Simulation summary

- β-Si3N4(0001) functionalized with NH2 at 6.0/nm² and NH at 6.0/nm², band of the scissor of NH2 bonded to Si (4 modes per cell) at the reacting site after the step N-H* + HfI4 → N-HfI3* + HI, 1.5 nm² per periodic cell: r²SCAN+rVV10 (remark: such values missed their lab check in r2SCAN+rVV10; the product may have lower forms) ω_harm (intensity-weighted mean) 1561 cm⁻¹, harmonic band position after H → D exchange 1168 cm⁻¹
- amorphous Ga-Zn oxide (Ga:Zn = 1:2), Zn atom (neighbours O at 1.82, 1.84 and 1.97 Å; nearest metal Zn at 2.75 Å; 2.13 Å from the defect) at an O vacancy (charge +2; the missing O was bonded to 2 Ga and 2 Zn; nearest metals Zn at 2.1 Å, Ga at 2.5 Å, Ga at 2.6 Å, Ga at 2.6 Å and Zn at 2.7 Å): r2SCAN (remark: not checked against measurements; a learned potential made the glass; without the cell's charged background, about 0.2 eV higher per unit of positive charge; with the core hole its sign may differ) Zn 1s XPS binding energy shift (initial-state approximation) referenced to the mean of all Zn sites in the defect-free film 0.39 eV, initial-state zinc 1s core-electron binding energy minus that of the same atom without the defect 0.43 eV
- a-InGaZnO4 (6.9 OH/nm²), band of the antisymmetric Zn-O stretch of O bonded to Al and two Zn (mixed with the skeletal bend at Al bonded to two Cl and two O; one mode per cell) at the reacting site before the step O-H* + O-AlCl2* → (O)2AlCl* + HCl (earlier: AlCl3 monomer binds at O-H and loses Cl as HCl), 1.2 nm² per periodic cell: rev-vdW-DF2 (remark: not checked against measurements; one small patch, and a learned potential made the glass; other bonds also changed, which the equation doesn't show) IR intensity per cell with the field normal to the surface 2.5 km/mol
- TiC [Fm-3m], one extra Mg atom, having replaced one C by kick-out, that C pushed off its site: r2SCAN partial charge on magnesium from Bader analysis 1.23 e, Mg site moment, m(Mg) 0 μ_B, Ω_rel 19.1 Å³, minimum Mg-C distance 2.12 Å, minimum Mg-Ti distance 2.34 Å
- Ni [Fm-3m], [010] step on the (100) surface, unreconstructed monolayer-high step modeled by a (501) vicinal slab with 8.7 Å terraces, site-averaged over Ni having 8 neighbors within a radius of 2.94 Å: PBEsol outward displacement from the bulk position normal to the vicinal surface -0.06 Å, mean bond-length relaxation (d − d_bulk)/d_bulk -1.2 %, occupied d-band center relative to the Fermi level -1.72 eV, atomic moment μ_at 0.73 μ_B
- amorphous Al2O3 with 7.2 OH per nm², intact adsorbed Zr(NEtMe)4, coverage 0.45 per nm²: r²SCAN on r²SCAN+rVV10 geometries (remark: one small patch, and a learned potential made the glass; the surface is metastable, as it has a lower form; at best metastable, as a reacted form is lower; a bond of the surface opens) vacuum-level shift upon adsorption (vs. the adsorbate-free surface) -0.50 eV
- Ir [Fm-3m], cleavage along a (111) plane doped with W at Ir sites, 1 W per 4 primitive in-plane unit cells (planar density 3.91 × 10¹⁴ cm⁻²), electrically neutral cell, fracture plane between layers initially 2.22 Å apart: r2SCAN (remark: not checked against measurements) Griffith work of fracture after relaxation (both fracture surfaces together) 5.32 J/m^2
- HfO2 in the tetragonal P42/nmc structure with La replacing 6.25% of the cations and H replacing 3.12% of the anions, σ = 0, single SQS configuration, Hf30La2O62H2: r²SCAN+rVV10 (remark: the tetragonal cell is distorted, and is tetragonal only on average) mass density 10.225 g/cm³, effective polar optical phonon frequency 211 cm⁻¹
- bixbyite In2O3 [Ia-3], Ir on In's site, charge +3, spin 3/2, on the In site with 6 O at a mean 2.18 Å, about S6 symmetry, nucleus: O with 4 In at 2.09 to 2.29 Å, 4.02 Å from the atom with the most spin, mean of 6 alike: HSE06 ¹⁷O HFC principal value A_ii (lowest in magnitude) -0.30 MHz, intermediate-magnitude principal value of the ¹⁷O hyperfine tensor -2.15 MHz, ¹⁷O principal hyperfine coupling constant (largest in magnitude) -4.91 MHz, core contribution to the ¹⁷O Fermi contact term 1.83 MHz
- added Ca atom in a-Al3O3N, averaged over the lowest-energy site in each cell: PBEsol on r²SCAN geometries (remark: not checked against measurements; a learned potential made the glass; a charge between them is left out, as it didn't stay on the guest) (2+/0) CTL above the VBM 2.49 eV
- MoP [P-6m2], vacancy-assisted Mn migration, substitutional on the P site, paired with V_P: RPBE on r²SCAN geometries (remark: not checked against measurements; an upper bound; activation energies built on it missed their lab check) migration barrier within the (001) plane 1.70 eV, E_m (3D), upper bound 3.28 eV, energy of the highest solute–vacancy exchange transition state above the lowest-energy solute–vacancy pair 0.71 eV
- bare anatase TiO2(101) surface, band of the Mo-O stretch of O bonded to Mo (one mode per cell) at the reacting site after the step MoO2Cl2 → MoO2Cl* + Cl*, 1.2 nm² per periodic cell: r²SCAN+rVV10 (remark: such values missed their lab check in r2SCAN+rVV10; the product may have lower forms) harmonic normal-mode frequency 1039 cm⁻¹
- hexagonal La2O3 [P-3m1], Hf on La's site next to a vacancy of La, charge -3, spin 1/2, about C1 symmetry, nucleus: La with 7 O at 2.33 to 2.75 Å, 6.8 Å from the atom with the most spin: DD-PBE0 on HSE06 geometries (remark: not fully relaxed; probably depends on the cell's size; the isotropic part lacks core polarization) ¹³⁹La Fermi contact hyperfine coupling 14.8 MHz, ¹³⁹La dipolar hyperfine term A_dip (A∥ = A_iso + 2A_dip) -0.28 MHz
- MoH2(EtCp)2 adsorbed on Mo(110) precovered with 1.7 (EtCp) per nm², slab cell with a surface area of 1.75 nm²: optB88-vdW//rev-vdW-DF2 (remark: the same calculation in rev-vdW-DF2 missed its lab check on clean surfaces; an adsorbate's ring lies on the surface, and has nearly left its metal; it may split as it lands) ΔE_ads relative to the clean surface (positive = weaker adsorption) 0.70 eV
- the reaction Sc(Me-amd)3* → Sc(CH3NC(CH3)NCH2)(Me-amd)2* + H* on Al/Sc-terminated Al3Sc(111) precovered with 2.5 CH3CH(CH2)CH3 per nm², 2.03 nm² cell, Me-amd: N,N'-dimethylacetamidinate: rev-vdW-DF2 (remark: this method missed its lab check on clean surfaces' barriers) transition-state energy relative to the adsorbed reactant 0.95 eV, apparent activation barrier, referenced to the gas-phase reactant -0.91 eV, ΔΔE_TS (covered − clean, each vs. gas phase) 0.78 eV
- GaN, substitutional Co on the Ga site, q = +2, defect density 1×10²⁰ cm⁻³, RTA at 300 K, without phonon-carrier scattering: PBEsol (partly with r²SCAN force constants) + T-matrix and Boltzmann transport (remark: the same calculation in r2SCAN missed its lab check on dopants that give free carriers; the defect's scattering is probably a little low; the change in the bonds probably reaches beyond the atoms calculated; from a small supercell, whose images affect the defect strongly) phonon frequency at 50% cumulative lattice thermal conductivity 2.2 THz, MFP below which phonons contribute 50% of the lattice thermal conductivity 840 nm